Computed values

Task: estimate the r2SCAN+rVV10 result for Bi2 Cs1 Ga1 Pt5 in P4/mmm, No. 123.
Answer: ρ<sub>calc</sub> 13.00 g cm⁻³, energy relative to the most stable decomposition products -5 meV/atom, cohesive energy of the solid 4.80 eV per atom and D(E<sub>F</sub>) 0.28 per eV per atom

Task: estimate the PBEsol, at the excited state's structure result for CaYSi4N7 in P63.
Answer: energy gap from the Ce³⁺ 5d level up to the bottom of the conduction band 0.59 eV

Q: What does r2SCAN meta-GGA give for H<sub>i</sub> in B5 Os4 in P6<sub>3</sub>/mmc, No. 194?
A: The binding energy (BE) of one additional H atom is -1.48 eV, the change in cell volume induced by one extra hydrogen atom is 3.2 Å3 and the change in the cell's net magnetic moment due to a single hydrogen interstitial is 0.00 Bohr magnetons.

Q: What does r2SCAN+rVV10 give for ordered Ga<sub>0.8</sub>Al<sub>0.2</sub>As in I-4, No. 82?
A: The magnetic moment is 0.0 μB per atom.

Q: What does VASP (PBE) give for WC/HfO<sub>2</sub> (1.8 nm)/SiO<sub>2</sub> (0.5 nm) with 2 Y in the cap plane and 2 Ta in the contact plane?
A: The gate threshold voltage is 0.523 V, the log10 of the gate leakage J<sub>leak</sub> is -3.82 A/cm², the channel charge Q<sub>ch</sub>/q is 3.08 10¹²/cm² and the WF_eff is 4.72 eV.

Q: What does r2SCAN meta-GGA give for a (010)-oriented Cs1 Nb1 S4 Ta1 surface in Pmm2, No. 25?
A: The γ<sub>surf</sub> is 0.3 J m-2.

Q: What does VASP (PBEsol) with Borisov's relation give for Al with 0.3% Y, 200 nm grains and Σ5(310) boundaries?
A: The residual solute concentration in the matrix is 0.236 at%, the E<sub>segr</sub> is -1.34 eV and the log10 lifetime (h) is 3.61.

Q: What does r2SCAN meta-GGA give for V<sub>Mg</sub><sup>0</sup> in sinhalite (MgAlBO<sub>4</sub>)?
A: The change in net spin moment caused by a single vacancy is 2 Bohr magnetons.

Q: What does r2SCAN meta-GGA give for F6 Rb2 Si1 in Fm-3m, No. 225?
A: The E<sub>ST</sub> (hole) is 1.69 eV and the hole polaron level depth (ε<sub>pol</sub> − E<sub>VBM</sub>) is 5.75 eV.

Task: estimate the r2SCAN+rVV10 result for C2 I1 Lu4 P1 in P-6m2, No. 187.
Answer: cell volume per atom 19 Å³ per atom

Q: What does r2SCAN meta-GGA give for InGeAsO6 in P312?
A: The ΔH<sub>f</sub> is -1.7 eV per atom.

Task: estimate the r2SCAN meta-GGA result for a (210)-oriented Ca1 Mg1 Si1 surface in Pnma, No. 62.
Answer: γ<sub>surf</sub> 0.9 J m-2

Q: What does our DFT code (LDA, rigid bands) give for F/Ge<sub>1</sub>Si<sub>1</sub>Ge<sub>2</sub>/H with an electron density of 1.5×10¹³ cm⁻² under 1.2% tensile strain?
A: The Stark shift of the band gap is -29 meV.

Task: estimate the GGA-PBE result for the (211) surface of L12 NbZn3 in Pm-3m.
Answer: γ<sub>surf</sub> 1.9 J m-2

Task: estimate the r2SCAN+rVV10 result for Bi1 Na1 O6 Te1 in P312, No. 149.
Answer: cell volume per atom 14 Å³ per atom

Task: estimate the r2SCAN meta-GGA result for P3 W2 in C2/m, No. 12.
Answer: magnetic moment 0.0 μB per atom